Electrons as charge carriers in pyrochlore yttrium dititanate (Fd-3m) was studied in HSE06 + SOC, where its Seebeck coefficient at 300 K and a carrier concentration of 1e+18 cm⁻³ equals -547 uV/K, its Seebeck coefficient at 300 K and a carrier concentration of 1e+19 cm⁻³ equals -350 uV/K, its Seebeck coefficient at 300 K and a carrier concentration of 1e+20 cm⁻³ equals -171 uV/K and its Seebeck coefficient at 300 K and a carrier concentration of 1e+21 cm⁻³ equals -80 uV/K.
Within r2SCAN, BaBePO4F (Cc) is found to have a centre wavenumber of the strongest Raman band of 986 1/cm, a percentage of the total Raman spectral area in the strongest line of 34, a Raman scattering efficiency S of the strongest mode of 33 ×10⁻⁹ per cm per sr, a Raman scattering efficiency integrated over the whole spectrum of 99 ×10⁻⁹ per cm per sr and an average electronic permittivity εel of 2.71.
TbCOB (Cm) was studied in r2SCAN (remark: signs depend on the cell's orientation), where its Pockels coefficient r62 equals -1.43 pm/V, its Pockels coefficient r42 equals -1.08 pm/V, its Pockels coefficient r33 equals 1.06 pm/V, its Pockels coefficient r21 equals -1.03 pm/V, its Pockels coefficient r31 equals 1.03 pm/V and its Pockels coefficient r11 equals 0.92 pm/V.
Within r2SCAN, ordered AlAs0.5P0.5 (P-4m2) is found to have an average volume per atom of 21.7 Å^3/atom.
Al2Pd4HfY (P-6m2) was studied in PBEsol + SOC, where its resistivity ρ at 300 K equals 21.0 micro-ohm cm.
Electrons in ZnIn2SnSb4 (I-42m) was studied in HSE06 + SOC, where its maximum PF/τ at 300 K equals 4.2 ×10¹⁰ W/(m K² s), its maximum PF/τ at 600 K equals 17 ×10¹⁰ W/(m K² s) and its maximum PF/τ at 900 K equals 35 ×10¹⁰ W/(m K² s).
Within r2SCAN, molybdic anhydride (Pc) is found to have a max. EO coefficient rij of 37.5 pm/V, a maximum electro-optic figure of merit n³r of 441 pm/V and a maximum electro-optic figure of merit n³r/ε (ε along the field) of 24.6 pm/V.
Within r2SCAN+U, In2AlCrO6 (R3) (at 600 K) is found to have an ω at 50% κph accumulation (100 nm grains) of 86 1/cm and an ω at 90% κph accumulation (100 nm grains) of 247 1/cm.
Within r2SCAN+rVV10, CdSnSbP (I212121) is found to have a vibrational free energy at 50 K of 27 meV per atom, a vibrational free energy at 100 K of 21 meV per atom, a vibrational free energy at 200 K of -4 meV per atom, a vibrational free energy at 298 K of -39 meV per atom, a vibrational free energy at 600 K of -190 meV per atom and a vibrational free energy at 1000 K of -451 meV per atom.
Within r2SCAN + SOC, electrons in Li3In2(PO4)3 (R-3) is found to have a Seebeck coefficient at 900 K and a carrier concentration of 1e+18 cm⁻³ of -565 uV/K, a Seebeck coefficient at 900 K and a carrier concentration of 1e+19 cm⁻³ of -368 uV/K and a Seebeck coefficient at 900 K and a carrier concentration of 1e+20 cm⁻³ of -181 uV/K.
NiPtF6 (P-31c) (at 600 K) was studied in r2SCAN+U, where its cubic force at classical thermal amplitudes (% of harmonic) equals 23, its percent of heat-carrying phonon scattering due to four-phonon processes equals 14 and its 100 × κC/(κP + κC) equals 13.
PtMn3O8 (R-3m) (absolute temperature 600 K) was studied in r2SCAN+U+rVV10, where its median speed of heat-carrying phonons along the highest-κ direction equals 3.4 km s⁻¹ and its median relaxation time τ of the heat carriers in the direction of maximum thermal conductivity equals 12 ps.